DFT results

compound & symmetry & system & functional & remark & result \\
\hline
LiCa5Hg5Sn & Imm2 & - & PBEsol & - & cell volume per atom 24.7 A^3/atom \\
ZrPtSn2S8 & C2/m & - & PET-OMAD-S (machine-learned potential) & - & minimum optical phonon frequency ω_min at the Γ point (imaginary modes negative) -74.65 1/cm \\
Nb2WMoCo8 & P3m1 & - & SevenNet-l3i5 (machine-learned potential) & without LO-TO splitting & highest-frequency Γ mode without LO–TO splitting 387 1/cm \\
orthorhombic SiS2 & Ibam & +2% uniaxial strain along [001] & PBEsol+D3(BJ) & - & theoretical band-gap energy 2.90 eV \\
vanadium monotelluride (VTe) & Cmcm & +1% (001) biaxial strain & HSE06 & - & net magnetization 0.00 Bohr magnetons per atom \\
LaSrO2Br & I4mm & - & revTPSS & - & cell volume per atom 22.8 A^3/atom \\
ordered Ba3Mg0.5Hg0.5 & I4/mmm & - & HSE06 & - & stiffness matrix element C33 16.49 GPa; stiffness matrix element C44 8.24 GPa; Poisson's ratio νH in the Hill approximation 0.220; longitudinal sound velocity vl (polycrystalline) 2.297 km s⁻¹; aggregate shear-wave velocity VS 1.376 km s⁻¹; Debye temperature from elastic wave velocities 120.1 K \\
Hf5ZrSe3 & R3 & on the lattice of Hf5ZrS3 & MS-B86bl & - & electronic DOS in a window of about ±0.2 eV centered on the Fermi energy 0.260 states/eV per atom \\